Computed values

Li2AgIn (F-43m) / LDA / density of states N(E) averaged over approximately EF ± 0.4 eV: 0.334 states/eV per atom
Ti3NbN4 (Cmmm), C substituting for N (next to 1 Nb and 5 Ti), 25% C / LDA / density of states N(E) averaged over approximately EF ± 0.4 eV: 0.370 states/eV per atom
orthorhombic NbMoB4 (Immm) / optB88-vdW / density of states N(E) averaged over approximately EF ± 0.4 eV: 0.418 states/eV per atom / mixing energy relative to NbB2 and MoB2 in the P6/mmm structure: -1.193 meV atom⁻¹
cubic Hf4CN3 (Pm-3m), neutral C vacancy, 32-atom supercell / PBEsol / density of states N(E) averaged over approximately EF ± 0.4 eV: 0.310 states/eV per atom
trigonal Pt3SeS5 (P3m1) / optB88-vdW / density of states N(E) averaged over approximately EF ± 0.4 eV: 0.146 states/eV per atom
tetragonal Ba2TiTaO6 (P4/mmm) / PBE / density of states N(E) averaged over approximately EF ± 0.4 eV: 0.229 states/eV per atom
tetragonal Ag6InSn (P4/mmm), neutral In antisite on the Ag site (next to 8 Ag and 4 In), 32-atom supercell / PBE (remark: doubtful) / density of states N(E) averaged over approximately EF ± 0.4 eV: 0.294 states/eV per atom
rhombohedral TaCo2Ni (R-3m) / WC / density of states N(E) averaged over approximately EF ± 0.4 eV: 0.854 states/eV per atom / max. atomic spin moment ms: 0.000 μB
orthorhombic Ni3PtPd2Au2 (Fmm2) / PBE (remark: doubtful: the average over energy may be far from the value at the Fermi level itself, and can even change the other way) / density of states N(E) averaged over approximately EF ± 0.4 eV: 1.376 states/eV per atom / spin polarization near EF: -55.19 %
monoclinic Ti3CN2 (P2_1/m) / rev-vdW-DF2 / density of states N(E) averaged over approximately EF ± 0.4 eV: 0.341 states/eV per atom
trigonal ordered ScTe0.5Se0.5 (P3m1), I replacing Te (site 2 of 3), 1 out of 9 / LDA / density of states N(E) averaged over approximately EF ± 0.4 eV: 0.615 states/eV per atom
hexagonal dicalcium stannide (P6_3/mmc) / PBEsol / density of states N(E) averaged over approximately EF ± 0.4 eV: 0.177 states/eV per atom
trigonal Ge3C (P3m1), Ga replacing Ge (next to 4 Ge), 1 out of 27 / PBEsol / density of states N(E) averaged over approximately EF ± 0.4 eV: 0.212 states/eV per atom
tetragonal Si2CGe (P-4m2), Al replacing Si (next to 4 C), doped with 12.5% aluminum / GFN1-xTB (tight binding) / density of states N(E) averaged over approximately EF ± 0.4 eV: 0.185 states/eV per atom
cubic Mg4Ag3Au (Im-3m), Cd replacing Mg, 1 out of 16 / PBEsol (remark: doubtful) / density of states N(E) averaged over approximately EF ± 0.4 eV: 0.316 states/eV per atom
CoWP (Pnma) / rev-vdW-DF2 / density of states N(E) averaged over approximately EF ± 0.4 eV: 0.614 states/eV per atom
orthorhombic Cd3Ag3Sn2 (Pmm2) / PBE / density of states N(E) averaged over approximately EF ± 0.4 eV: 0.337 states/eV per atom
TiNbN2 (Pmm2) / r2SCAN / density of states N(E) averaged over approximately EF ± 0.4 eV: 0.543 states/eV per atom
Mo3W (Fm-3m) / RPBE / density of states N(E) averaged over approximately EF ± 0.4 eV: 0.578 states/eV per atom
trigonal TiVS2Se2 (P3m1), Cl replacing S (next to 3 Ti), doped with 25% chlorine / PBEsol / density of states N(E) averaged over approximately EF ± 0.4 eV: 0.507 states/eV per atom / spin polarization near EF: -6.83 % / total magnetic moment per cell: 2.019 μB / max. atomic spin moment ms: 0.808 μB
Ta2W3C2N3 (P3m1), H substituting for N (site 1 of 3), 16.7% H / PW91 / density of states N(E) averaged over approximately EF ± 0.4 eV: 0.208 states/eV per atom
rock-salt HfC (Fm-3m), B substituting for C, 1 in 16 / LDA / density of states N(E) averaged over approximately EF ± 0.4 eV: 0.170 states/eV per atom
hexagonal HfWN2 (P-6m2), O replacing N, doped with 5.56% oxygen / LAK / density of states N(E) averaged over approximately EF ± 0.4 eV: 0.203 states/eV per atom
cubic ordered NiGa0.5Al0.5 (Fm-3m), Pb replacing Al, 1 out of 8 / PBEsol / density of states N(E) averaged over approximately EF ± 0.4 eV: 0.460 states/eV per atom
tetragonal Ti2PdZn (P4mm) / PBE / density of states N(E) averaged over approximately EF ± 0.4 eV: 0.698 states/eV per atom
orthorhombic arsenic (Cmce) / LDA / density of states N(E) averaged over approximately EF ± 0.4 eV: 0.130 states/eV per atom
B1 lutetium monoselenide / PBE / density of states N(E) averaged over approximately EF ± 0.4 eV: 0.497 states/eV per atom
hexagonal nickel monoantimonide / r2SCAN / density of states N(E) averaged over approximately EF ± 0.4 eV: 0.482 states/eV per atom
Zn2La (Fd-3m), neutral C interstitial, 24-atom cell / PBEsol / density of states N(E) averaged over approximately EF ± 0.4 eV: 0.611 states/eV per atom
rhombohedral ordered W0.8Mo0.2 (R-3m), Nb replacing Mo, 1 out of 7 / r2SCAN / density of states N(E) averaged over approximately EF ± 0.4 eV: 0.450 states/eV per atom
rhombohedral ordered In0.5Ga0.5P0.5Sb0.5 (R3m), neutral H at an interstitial site, 28-atom supercell / r2SCAN+SOC / density of states N(E) averaged over approximately EF ± 0.4 eV: 0.165 states/eV per atom
rhombohedral ordered Sn0.125Si0.375Ge0.5 (R3m), neutral Ge vacancy (site 3 of 4), 32-atom supercell / LDA / density of states N(E) averaged over approximately EF ± 0.4 eV: 0.218 states/eV per atom